{"formula": "MoNi3", "sg": "Pmmn", "case": "+1.2% biaxial strain in the (010) plane", "xc": "EAM (force field)", "remark": "doubtful: it relaxed to a cell whose proportions differ from the given one's by over 8%", "strain-induced change in total energy [meV/atom]": 2.898, "average in-plane normal stress (+ tensile, − compressive) [GPa]": 3.204}
{"formula": "Zr3Ta4C7", "sg": "R3m, No. 160", "case": "-3% biaxial strain in the (0001) plane", "xc": "MACE-MPA-0 (machine-learned potential)", "strain-induced change in total energy [meV/atom]": 44.17, "average in-plane normal stress (+ tensile, − compressive) [GPa]": -20.42}
{"formula": "CaInVF6", "sg": "P312", "case": "-1% uniaxial strain along [0001]", "xc": "PET-OMat-S (machine-learned potential)", "strain-induced change in total energy [meV/atom]": 0.111, "uniaxial normal stress (compression negative) [GPa]": -0.185}
{"formula": "SrIn2SnO6", "sg": "R-3, No. 148", "case": "+1% biaxial strain in the (0001) plane, other dimensions held", "xc": "r2SCAN", "strain-induced change in total energy [meV/atom]": 2.772, "average in-plane normal stress (+ tensile, − compressive) [GPa]": 3.164}
{"formula": "MgPd4Ag4", "sg": "I4/mmm, No. 139", "case": "-3% biaxial strain in the (110) plane", "xc": "EAM (force field)", "strain-induced change in total energy [meV/atom]": 10.96, "average in-plane normal stress (+ tensile, − compressive) [GPa]": -3.940}
{"formula": "SnGe2C3Si2", "sg": "P1, No. 1", "case": "+1.2% biaxial strain in the (001) plane", "xc": "PBEsol", "strain-induced change in total energy [meV/atom]": 2.982, "average in-plane normal stress (+ tensile, − compressive) [GPa]": 2.853}
{"formula": "Na2O", "sg": "Fd-3m", "case": "+2% biaxial strain in the (111) plane, other dimensions held", "xc": "PBEsol", "strain-induced change in total energy [meV/atom]": 3.308, "average in-plane normal stress (+ tensile, − compressive) [GPa]": 0.626}
{"formula": "SbS", "sg": "P-3m1, No. 164", "case": "-0.5% biaxial strain in the (0001) plane", "xc": "LDA", "strain-induced change in total energy [meV/atom]": 0.402, "average in-plane normal stress (+ tensile, − compressive) [GPa]": -0.520}
{"formula": "RbSc5Te8", "sg": "C2/m", "case": "-2% uniaxial strain along [100]", "xc": "PBEsol", "strain-induced change in total energy [meV/atom]": 1.710, "uniaxial normal stress (compression negative) [GPa]": -0.876}
{"formula": "LaLi3Al2", "sg": "P6/mmm, No. 191", "case": "+1% uniaxial strain along [11-20], other dimensions held", "xc": "SOGGA", "strain-induced change in total energy [meV/atom]": 0.123, "uniaxial normal stress (compression negative) [GPa]": 0.285}
{"formula": "K5PdAgO2", "sg": "P4/mmm", "case": "-1% uniaxial strain along [001]", "xc": "r2SCAN", "strain-induced change in total energy [meV/atom]": 0.755, "uniaxial normal stress (compression negative) [GPa]": -0.720}
{"formula": "TaAs", "sg": "I4_1md, No. 109", "case": "+1% uniaxial strain along [100]", "xc": "r2SCAN", "strain-induced change in total energy [meV/atom]": 0.957, "uniaxial normal stress (compression negative) [GPa]": 1.649}
{"formula": "CdS", "sg": "R3m, No. 160", "case": "+1.5% uniaxial strain along [1-100]", "xc": "Stillinger-Weber (force field)", "strain-induced change in total energy [meV/atom]": 1.779, "uniaxial normal stress (compression negative) [GPa]": 1.539}
{"formula": "L12 Pt3Ag", "sg": "Pm-3m", "case": "+2.25% uniaxial strain along [111], other dimensions held", "xc": "EAM (force field)", "strain-induced change in total energy [meV/atom]": 7.847, "uniaxial normal stress (compression negative) [GPa]": 6.936}
{"formula": "LaYAg3Zn", "sg": "Cm, No. 8", "case": "+1% biaxial strain in the (100) plane", "xc": "SevenNet-l3i5 (machine-learned potential)", "strain-induced change in total energy [meV/atom]": 0.868, "average in-plane normal stress (+ tensile, − compressive) [GPa]": 0.584}
{"formula": "HTT La2NiO4", "case": "-1% biaxial strain in the (001) plane", "xc": "PBEsol", "remark": "doubtful", "strain-induced change in total energy [meV/atom]": 1.939, "average in-plane normal stress (+ tensile, − compressive) [GPa]": -1.781}
{"formula": "Fe4TiSi3", "sg": "P4/mmm", "case": "-2% biaxial strain in the (001) plane", "xc": "r2SCAN", "strain-induced change in total energy [meV/atom]": 16.21, "average in-plane normal stress (+ tensile, − compressive) [GPa]": -12.07}
{"formula": "Ti2CdI4", "sg": "C2/m, No. 12", "case": "+0.8% biaxial strain in the (001) plane", "xc": "SOGGA", "strain-induced change in total energy [meV/atom]": 0.350, "average in-plane normal stress (+ tensile, − compressive) [GPa]": 0.354}
{"formula": "Ca6SnSiO2", "sg": "P4/mmm", "case": "-1.2% biaxial strain in the (110) plane", "xc": "PBEsol+D3", "strain-induced change in total energy [meV/atom]": 2.928, "average in-plane normal stress (+ tensile, − compressive) [GPa]": -1.991}
{"formula": "modified spinel Mg2SiO4", "case": "+3.6% biaxial strain in the (001) plane", "xc": "PET-OMAD-S (machine-learned potential)", "strain-induced change in total energy [meV/atom]": 23.67, "average in-plane normal stress (+ tensile, − compressive) [GPa]": 10.06}
{"formula": "SrCaMg2Cu4", "sg": "P4/mmm, No. 123", "case": "-2% uniaxial strain along [100]", "xc": "PET-OMAD-S (machine-learned potential)", "strain-induced change in total energy [meV/atom]": 0.781, "uniaxial normal stress (compression negative) [GPa]": -0.603}
{"formula": "Nb3MoN4", "sg": "P-6m2, No. 187", "case": "+1.5% biaxial strain in the (0001) plane, other dimensions held", "xc": "CHGNet 0.3.0 (machine-learned potential)", "strain-induced change in total energy [meV/atom]": 8.423, "average in-plane normal stress (+ tensile, − compressive) [GPa]": 8.089}
{"formula": "kyanite (Al2SiO5)", "case": "-2.4% uniaxial strain along [100], other dimensions held", "xc": "rigid-ion Morse (force field)", "strain-induced change in total energy [meV/atom]": 6.589, "uniaxial normal stress (compression negative) [GPa]": -9.958}
{"formula": "tetragonal TlInTe2", "case": "-2% biaxial strain in the (100) plane", "xc": "r2SCAN", "strain-induced change in total energy [meV/atom]": 4.346, "average in-plane normal stress (+ tensile, − compressive) [GPa]": -1.026}